{"compound": "FePo2", "space_group": "P-3m1", "method": "r2SCAN+rVV10", "density [g/cm³]": 9.56, "ΔE vs. competing phases [meV per atom]": 165, "cohesive energy (E_coh) [eV atom⁻¹]": 3.11, "density of states at the Fermi energy [per eV per atom]": 0.76}
{"compound": "N3OTi4", "space_group": "Pm-3m", "method": "r²SCAN", "density [g/cm³]": 5.44, "ΔE vs. competing phases [meV per atom]": 59, "cohesive energy (E_coh) [eV atom⁻¹]": 6.59, "density of states at the Fermi energy [per eV per atom]": 0.47}
{"compound": "CuFeO6Ru2", "space_group": "Ibca", "method": "r2SCAN+U", "density [g/cm³]": 6.52, "ΔE vs. competing phases [meV per atom]": 148, "density of states at the Fermi energy [per eV per atom]": 0.28}
{"compound": "BrCrSe", "space_group": "Pmmn", "method": "r2SCAN+rVV10", "density [g/cm³]": 4.94, "ΔE vs. competing phases [meV per atom]": 9, "cohesive energy (E_coh) [eV atom⁻¹]": 3.59}
{"compound": "F7GaPd", "space_group": "C222_1", "method": "r2SCAN+rVV10", "density [g/cm³]": 5.11, "ΔE vs. competing phases [meV per atom]": 54, "cohesive energy (E_coh) [eV atom⁻¹]": 3.55}
{"compound": "NbS4V", "space_group": "Pmma", "method": "r2SCAN+rVV10", "density [g/cm³]": 4.00, "ΔE vs. competing phases [meV per atom]": 40, "cohesive energy (E_coh) [eV atom⁻¹]": 5.13}
{"compound": "Pb2ZrO5", "space_group": "P21", "method": "r2SCAN+rVV10", "density [g/cm³]": 8.54, "ΔE vs. competing phases [meV per atom]": 56, "cohesive energy (E_coh) [eV atom⁻¹]": 5.39}
{"compound": "CaO6V2", "space_group": "C2/m", "method": "r2SCAN+rVV10", "density [g/cm³]": 3.26, "ΔE vs. competing phases [meV per atom]": -7, "cohesive energy (E_coh) [eV atom⁻¹]": 6.07}
{"compound": "Al5C6CrNb12", "space_group": "P-62m", "method": "r²SCAN", "density [g/cm³]": 6.50, "ΔE vs. competing phases [meV per atom]": 51, "cohesive energy (E_coh) [eV atom⁻¹]": 6.54, "density of states at the Fermi energy [per eV per atom]": 0.44}
{"compound": "post-spinel Mn3O4", "method": "r2SCAN+U", "density [g/cm³]": 5.32, "ΔE vs. competing phases [meV per atom]": 42, "measured": "Mn3O4 (tetragonal, I41/amd): density = 4.84 g/cm³ (298 K)"}
{"compound": "Co6Cu2In5Ni2Ti5", "space_group": "I-4m2", "method": "GGA-PBEsol", "density [g/cm³]": 8.52, "ΔE vs. competing phases [meV per atom]": 20, "density of states at the Fermi energy [per eV per atom]": 0.60}
{"compound": "Mo4Te3", "space_group": "P2_1/m", "method": "r2SCAN+rVV10", "density [g/cm³]": 7.29, "ΔE vs. competing phases [meV per atom]": 64, "cohesive energy (E_coh) [eV atom⁻¹]": 4.66, "density of states at the Fermi energy [per eV per atom]": 0.41}